First-principles data

- YAu5 [F-43m]: PBEsol volume 19 Å³ per atom